First-principles data

3C-SiC [F-43m], Sb substituting for C, +1 charge state, excluding phonon scattering by free carriers
functional: PBEsol (partly with r2SCAN force constants) + T-matrix and Boltzmann transport
remark: the same calculation in r2SCAN missed its lab check on dopants that give free carriers; the defect's scattering is probably a little low; may not be converged in the phonon mesh
critical defect concentration for a 10% drop in κL at 300 K: 1.5e+18 per cm³
critical defect concentration for a 50% drop in κL at 300 K: 3.9e+19 per cm³